compound; system; method; remark; gas insertion energy E_ins (w.r.t. the free gas, negative for binding) [eV]
vitreous SiO2; one Kr atom, lowest-energy solute site in one amorphous cell, centred 3.26 Å from the nearest atom of the solute-free host, minimum solute–host separation r(Kr–O) = 3.30 Å; r2SCAN on r2SCAN+rVV10 geometries; "not checked against measurements; a learned potential made the glass"; -0.07